| Formula | Symmetry | System | Theory | Remark | Result |
|---|---|---|---|---|---|
| aqueous [Cu(C2H2O2S)(H2O)3] | - | square pyramidal, doublet, ligand bound by 1 carboxyl O and 1 thiol S; ligand, in any protonation state: thioglycolate | B3LYP-D4/C-PCM with no outer waters | - | highest harmonic vibrational frequency 3839 cm⁻¹ |
| CoAl | Pm-3m | C migration by the interstitial mechanism | r2SCAN+rVV10 on rescaled r2SCAN geometries | not checked against measurements; run without spin, though r2SCAN would give the crystal moments | classical energy barrier to three-dimensional migration (no ZPE) 0.69 eV; 3D diffusion barrier with r2SCAN zero-point correction 0.66 eV |
| the reaction MoO2Br2(g) + 3 CH3CH2OH(g) → Mo(s) + 3 CH3CHO(g) + 2 HBr(g) + 2 H2O(g) | - | - | CCSD(T) with measured sublimation enthalpies | - | 298 K reaction enthalpy 1.71 eV |
| amorphous InGaZnO4 with 6.9 OH groups/nm² | - | F atom (bonded to B, and to Ga of the surface) of intact adsorbed BF3, coverage 0.86 per nm² | r2SCAN+rVV10 | one small patch, and a learned potential made the glass; the surface is metastable, as it has a lower form; partly dissociated, with a bond stretched by over 18%; a bond of the surface opens | r(F-B) 1.58 Å; interatomic distance of the F-Ga bond (adsorbate to substrate) 1.90 Å; vertical offset Δz from the highest non-H atom of the pre-adsorption surface 0.5 Å |
| gaseous ZrMe2⁺ | - | doublet, cation of: dimethylzirconium | ωB97X-D3(BJ) | - | ZPVE 1.822 eV |
| amorphous Si3N4 with 4.3 NH2 and 4.3 NH per 100 Å² of surface | - | tetrakis(dimethylamido)hafnium adsorbed on a full inhibitor layer of benzotriazole (bound by benzotriazole + NH2* → C6H4N3* + NH3; 3.4 per nm²), 1.16 nm² cell | r2SCAN+rVV10 | one patch of a glass that a learned potential made; the slab has a lower form | nearest-neighbor distance from the molecule's N to inhibitor H 2.33 Å; height of the precursor Hf atom above the topmost heavy atom of the undisturbed layer 2.1 Å; Bader charge of the adsorbate 0.01 e |
| gaseous Nb(O)H | - | name: hydridooxoniobium | ωB97X-D3(BJ) | - | ZPVE 0.207 eV |
| gaseous CuI2 | - | name: copper diiodide | B2GP-PLYP-D3(BJ)//ωB97X-D3(BJ) | not checked against measurements; the double hybrid and the other functionals disagree; includes a large, rough spin-orbit shift; a ground state's spin is unsure | AIE 7.78 eV |